DFT results

reaction Ti(CH3)2Cp2* → Ti(CH3)Cp2* + CH3* on Si-terminated C54-TiSi2(111) precovered with 5.5 I per nm², supercell area of 1.82 nm² by harmonic transition-state theory on rev-vdW-DF2 (remark: this method missed its lab check on clean surfaces' barriers; the surface itself rearranges; no saddle, and the path may rise further; may be too fast, as any rise to the separated fragments isn't counted) -> log10(k_1/s⁻¹), forward step, T = 200 °C 9.9, log10(k_1/s⁻¹), forward step, T = 300 °C 10.2, log10(k_1/s⁻¹), forward step, T = 400 °C 10.4
*CH2C → *CHC + *H over Ir(100) by harmonic transition-state theory on r²SCAN+rVV10//rev-vdW-DF2 (remark: the same calculation in rev-vdW-DF2 missed its lab check on barriers) -> log10(k_1/s⁻¹), forward step, T = 200 °C 10.1, log10(k_1/s⁻¹), forward step, T = 300 °C 10.6, log10(k_1/s⁻¹), forward step, T = 400 °C 10.9, log10 of the backward rate constant in site⁻¹ s⁻¹ at 300 °C and unit coverages 5.6